First-principles data

| formula | system | functional | remark | harmonic vibrational frequency [cm^-1] |
|---|---|---|---|---|
| hafnon (HfSiO₄) | Si_{Hf}–V_{Hf}, charge -4, C2 symmetry, local vibrational mode: the 2nd highest of 3 found about its light atoms, in a phonon gap | HSE06 at r2SCAN's lattice | its lab check passed, but had no case like this | 760 |